- Nd-doped tetragonal (P42/nmc) HfO$_2$ with Nd on 12.5% of cation sites and compensating vacancies on 3.12% of O sites, zero stress, one Hf$_{28}$Nd$_4$O$_{62}$ special quasirandom structure (SQS): r2SCAN+rVV10 (remark: not checked against measurements; the tetragonal cell is distorted, and is tetragonal only on average; the cell is held, and may deform if free) average high-frequency dielectric constant ε$_∞$ 4.69
- L12 LuGa$_3$, no grain boundaries, completely diffuse surface scattering, orientation average: PBEsol + a Boltzmann size-effect model (remark: not checked against measurements; its bulk resistivity comes from a calculation that missed its lab check) electrical resistivity as a 5 nm thin film at 295 K 20.5 μΩ-cm, electrical resistivity as a 10 nm thin film at 295 K 16.1 μΩ-cm, electrical resistivity as a 20 nm thin film at 295 K 13.8 μΩ-cm, electrical resistivity as a 50 nm thin film at 295 K 12.4 μΩ-cm
- O vacancy near the interface in HfO$_2$/SiO$_2$/Si(110), 4.8 Å into the amorphous HfO2 from interface 2, the first interface of SiO2 with HfO2, at a site bonded to 3 Hf, Fermi level at the VBM of Si, against O2 molecules: HSE (remark: one site in one model; not checked against measurements) formation energy, charge state +1 5.22 eV, formation energy, charge state 0 6.46 eV
- HF at the mono-H-terminated Ge(110) surface, one H per topmost Ge, not dissociated, surface concentration 0.74E14 cm-2: r2SCAN+rVV10 (remark: not checked against measurements) adsorption energy (negative if bound) -0.16 eV
- sulfur at the Σ11 (332)[1$\bar{1}$0] symmetric tilt boundary of body-centered cubic Mo, area per solute atom of 0.93 nm²: GGA-PBEsol (remark: only its sign in r2SCAN was checked against measurements) Δ(2γ_int) per solute atom in the Rice-Wang model, solute at its most stable site on either fracture surface (negative = embrittling) -1.98 eV
- 4H-SiC (P63mc), Y on Si's site, in its lowest form at each charge: DD-r2SCAN (remark: not checked against measurements) acceptor ionization energy (−/0) 0.98 eV, pressure coefficient of the (0/-1) transition level relative to the valence band maximum 6 meV/GPa, d[E$_C$ − ε(0/-1)]/dP -3 meV/GPa
- reaction RhCp(CO)2* → Rh(CO)2* + (Cp)* on Rh(211): RPBE//rev-vdW-DF2 (remark: it probably has a faster way to split; no saddle was found on the path) barrier along the proposed path, relative to the gas-phase reactant -2.43 eV
- amorphous solid Ta$_{30}$Si$_{45}$N$_{25}$, prepared by the melt-quenching technique: GGA-PBEsol (remark: a learned potential made the glass) density of states at the Fermi level 0.34 states/(eV atom)
- monoclinic polymorph of ZrO$_2$ (space group P21/c), lattice-matched to the polar phase's (101) plane under +2% biaxial strain, in its own preferred orientation by energy: DFT-LDA (remark: not checked against measurements) computed band gap E$_g$ 4.0 eV
- wurtzite GaN with Sc on 41.7% of the cation sites, (0001) film at +2% biaxial strain, one quasi-random Ga28Sc20N48 cell, single domain: r²SCAN (remark: the same calculation in r2SCAN+rVV10 missed its lab check) d$_{33}$,eff of a clamped film along the film normal 17.35 pm/V
- wurtzite GaN (P63mc), Cu on Ga's site, charge -1, 1 unpaired electron, no free-carrier scattering, 1e20 defects/cm³, averaged over directions: r2SCAN + T-matrix and Boltzmann transport (remark: this method missed its lab check on dopants that give free carriers; the defect's scattering is probably a little low; leaves out scattering by the defect's spin or reorientation) lattice thermal conductivity (LTC) at T = 200 K 91.8 W/mK, lattice thermal conductivity (LTC) at T = 400 K 62.7 W/mK, lattice thermal conductivity (LTC) at T = 600 K 49.0 W/mK
- anatase TiO2 with 2 Al for Ti and 1 O vacancy in 8 formula units, lowest arrangement found, (101) film at +2% biaxial strain, space group P-1: GGA-PBEsol (remark: not checked against measurements; for one orientation of the dopants) strain energy relative to the unstrained cell 19.2 meV per formula unit, mean of the two in-plane principal stresses (tension taken as positive) 4.7 GPa